First-principles data

Q: What does PET-OMat-S (machine-learned potential) give for the (010) surface plane of Ge1 Ni1 V1 in P21/m, no. 11 (12.1 Å thick film)?
A: The surface energy per unit area is 1.86 J m⁻².

Q: What does DFT (r2SCAN) give for the (11-20) surface of Ta2NbWC3 in R3m (4.6 Å film)?
A: The surface energy per unit area is 3.17 J m⁻².